With optB88-vdW, we obtain for WOF3 (No. 63) (+1.6% biaxial strain in the (100) plane) a density of states within about 0.2 eV of the Fermi level of 0.877 states/eV per atom, an energy relative to the unstrained cell of 8.449 meV/atom and a mean in-plane stress, positive in tension of 6.337 GPa. Calculations on ZrNi4Zn (No. 216) with hybrid DFT (HSE06) yield a density of states within about 0.2 eV of the Fermi level of 0.444 states/eV per atom. Calculations on VFePt2 (No. 123) with DFT (PBEsol) (remark: doubtful) yield a density of states within about 0.2 eV of the Fermi level of 0.797 states/eV per atom, a mean Fermi velocity of 2.608 10⁵ m/s, a spin polarisation near the Fermi level of -88.04 %, a shear modulus (Hill average) of 142.2 GPa, a Young's modulus (Hill average) of 355.1 GPa and an elastic constant C11 of 355.5 GPa. With HISS, we obtain for Rh2In3 (No. 164) a density of states within about 0.2 eV of the Fermi level of 0.495 states/eV per atom. Calculations on LaCr2Si2C (No. 123) with r2SCAN+rVV10 yield a density of states within about 0.2 eV of the Fermi level of 0.561 states/eV per atom. Calculations on V2Tl (No. 139) with rSCAN yield a density of states within about 0.2 eV of the Fermi level of 0.640 states/eV per atom and a mean Fermi velocity of 3.841 10⁵ m/s. With r2SCAN+SOC, we obtain for Hf6CNO (No. 149) (-3% uniaxial strain along [1-100]) a density of states within about 0.2 eV of the Fermi level of 0.612 states/eV per atom. Calculations on LaCuZnGa2 (I-4m2) with optB88-vdW yield a density of states within about 0.2 eV of the Fermi level of 0.415 states/eV per atom.